Simulation summary

With PBEsol, we obtain for Eu2MgO3 in Immm, orthorhombic (-2.4% isotropic strain within the (010) plane) a longest distance from Eu to its first shell of neighbours of 2.479 Å and a strain normal to the (010) plane of 1.371 %.
With PBEsol, we obtain for KEuPd5Cu5 in Cmm2, orthorhombic a longest distance from Eu to its first shell of neighbours of 3.430 Å.